* orthorhombic Sc5As2S in Pnma: r2SCAN meta-GGA C44 70.5 GPa, C55 40.3 GPa, C66 65.0 GPa
* C4H8CoO7 in P-1: r2SCAN+U+rVV10 C24 -13.9 GPa, C25 3.3 GPa, C26 2.9 GPa, C34 -23.0 GPa, C35 7.4 GPa, C36 -2.8 GPa
* 3R-NbS2 in R3m: r2SCAN+rVV10 C11 191 GPa, C12 62.1 GPa, C13 7.8 GPa, C33 47.3 GPa, C44 11.2 GPa, C14 2.6 GPa
* Nb15MoO40F in C2: r2SCAN meta-GGA C44 49.3 GPa, C55 71.8 GPa, C66 41.8 GPa, C15 -37.8 GPa, C25 -10.7 GPa, C35 27.1 GPa
* Na2InAlS4 in I-4: r2SCAN+rVV10 C16 0.0 GPa
* monoclinic Ca4LaO(BO3)3 in Cm: r2SCAN meta-GGA C44 33.3 GPa, C55 40.4 GPa, C66 49.0 GPa, C15 -2.0 GPa, C25 1.3 GPa, C35 5.6 GPa
* triclinic CoFeF6 in P-1: r2SCAN+U C11 57.3 GPa, C12 -14.4 GPa, C13 26.4 GPa, C22 60.6 GPa, C23 27.9 GPa, C33 114 GPa
* triclinic C24H24N4O4Si in P-1: r2SCAN+rVV10 C24 1.6 GPa, C25 2.1 GPa, C26 0.2 GPa, C34 -4.4 GPa, C35 -2.3 GPa, C36 -2.5 GPa